With PBE0, we obtain for the aluminum–yttrium complex (AlHf–YHf) in monoclinic HfZrO4 [Pc, #7] (alloy in an ordered configuration) (remark: the host may rearrange around Al_Hf–Y_Hf(0)) an E(2-/0) - E_VBM of 1.88 eV.